DFT results

formula & case & theory & remark & E$_B$(Zr 3d5/2) − E$_B$(substrate Zr 3d5/2) [eV] \\
\hline
pristine monoclinic ZrO$_2$(-111) & surface Zr atom (bonded to H and 6 O; 1.3 Å below the adsorbate-free surface's top heavy atom) beside reacted SiHMe3 (split into C3H9Si (on O) and H (on Zr)), surface coverage 0.75 nm⁻² & HSE06 ΔSCF on r2SCAN+rVV10 geometries & its lab check passed, but had no case like this; other products may be lower; less sure for a transition metal in a compound & -0.36 \\